Computed values

SrLu$_2$O$_2$F$_4$ (P-3m1) by r2SCAN+U ΔSCF, scaled to measurement => lowest Eu²⁺ 4f–5d absorption energy 2.95 eV